Simulation summary

* amorphous Si3N4 (4.3 NH2 and 4.3 NH per nm²) relative to amorphous SiO2 (4.1 OH per nm²), initial uptake of MoCl5 after the inhibitor (dimethylamino)trimethylsilane (100 Pa; a full layer wherever it stays), precursor pressure at the surface 10 Pa: transition-state theory on r²SCAN+rVV10 (no better than guessing on published processes) (remark: this method missed its lab check on sticking probabilities; first steps on ideal surfaces, not a film's selectivity; one patch of a glass that a learned potential made; the slab has a lower form; this approach missed its lab check on selectivity) base-10 logarithm of the uptake rate on Si3N4 normalized to that on SiO2 at 250 °C 16.2